DFT results

HgSnS (010) surface (space group P2$_{1}$/m), film thickness 6.0 Å | rMS-RPBEl (remark: doubtful: it includes the strain energy of another functional's geometry) | E$_{surf}$: 0.12 J m-2
ScVB$_{4}$ (11-20) surface (space group P6/mmm), film thickness 9.1 Å | HSE12 (remark: doubtful: it includes the strain energy of another functional's geometry) | E$_{surf}$: 3.44 J m-2
V$_{3}$W$_{3}$Mo$_{2}$ (010) surface (space group Immm), film thickness 6.5 Å | DFT-HSE06 (remark: doubtful: it includes the strain energy of another functional's geometry) | E$_{surf}$: 3.50 J m-2
Au$_{4}$Si (110) surface (space group I-42m), film thickness 8.0 Å | DFT-r2SCAN | E$_{surf}$: 0.89 J m-2
YHf2N3 (space group P-3m1), (11-20) surface, 4.9 Å film | DFT-r2SCAN | E$_{surf}$: 2.85 J m-2
Pd$_{2}$PtGe$_{2}$ (100) surface (space group Cmc2$_{1}$), film thickness 5.7 Å | DFT-r2SCAN | E$_{surf}$: 1.17 J m-2
MgCd$_{2}$Zn$_{2}$S$_{5}$ (010) surface (space group Cm), film thickness 7.9 Å | r2SCAN+D4 | E$_{surf}$: 0.61 J m-2
Ta$_{4}$Ru$_{3}$Al (110) surface (space group P4/mmm), film thickness 6.3 Å | HSEsol (remark: doubtful: it includes the strain energy of another functional's geometry) | E$_{surf}$: 2.41 J m-2
BaZn (11-20) surface (space group P6$_{3}$/mmc), film thickness 11.5 Å | DFT-PBEsol | E$_{surf}$: 0.56 J m-2
V$_{2}$IrC (11-20) surface (space group P6$_{3}$/mmc), film thickness 7.1 Å | PET-OMat-S (machine-learned potential) | E$_{surf}$: 2.98 J m-2
(10-10) rhombohedral BiCs2I6In surface (space group R-3), 10.2 Å thin film | DFT-r2SCAN | E$_{surf}$: 0.14 J m-2
Y$_{2}$Se$_{3}$ (10-11) surface (space group R-3c), film thickness 11.7 Å | DFT-PBEsol | E$_{surf}$: 0.84 J m-2
AgAu3Sn (space group C2/c), (010) surface, 14.8 Å film | optB88-vdW (remark: doubtful: it includes the strain energy of another functional's geometry) | E$_{surf}$: 1.25 J m-2
CsRbTlBi (space group Imm2), (010) surface, 12.5 Å film | PET-OMat-S (machine-learned potential) | E$_{surf}$: 0.11 J m-2
IrRhPd (10-11) surface (space group P-3m1), film thickness 9.2 Å | DFT-PBEsol | E$_{surf}$: 2.39 J m-2
Pd5Ag2 (space group C2/c), (100) surface, 12.3 Å film | DFT-PBEsol | E$_{surf}$: 1.95 J m-2
Rh$_{4}$Co (001) surface (space group C2/m), film thickness 16.8 Å | SOGGA (remark: doubtful: it includes the strain energy of another functional's geometry) | E$_{surf}$: 2.92 J m-2
Pb$_{6}$Se$_{5}$Te (010) surface (space group C2/m), film thickness 6.5 Å | HISS (remark: doubtful: it includes the strain energy of another functional's geometry) | E$_{surf}$: 0.61 J m-2
Sc$_{2}$Cu$_{2}$Sn (100) surface (space group P4/mbm), film thickness 3.5 Å | DFT-HSE06 (remark: doubtful: it includes the strain energy of another functional's geometry) | E$_{surf}$: 1.40 J m-2
LaPtGe$_{3}$ (100) surface (space group P2/m), film thickness 17.0 Å | HISS (remark: doubtful: it includes the strain energy of another functional's geometry) | E$_{surf}$: 1.12 J m-2
Ca2NH (space group Fd-3m), (001) surface, 12.5 Å film | HSE12s (remark: doubtful: it includes the strain energy of another functional's geometry) | E$_{surf}$: 0.64 J m-2
hcp Al (space group P63/mmc), (10-11) surface, 6.5 Å film | r2SCAN+D3(BJ)-ATM | E$_{surf}$: 1.10 J m-2 [measured: Al (Fm-3m): mean surface energy = 1.14 J/m² (at 23-32% of melting temperature, possibly oxidized surface, void annealing)]
TaPt$_{2}$ (001) surface (space group I4/mmm), film thickness 12.6 Å | r2SCAN+SOC | E$_{surf}$: 2.46 J m-2
Sc4N2Se3 (space group C2/m), (010) surface, 5.5 Å film | DFT (LDA) (remark: doubtful: it includes the strain energy of another functional's geometry) | E$_{surf}$: 1.38 J m-2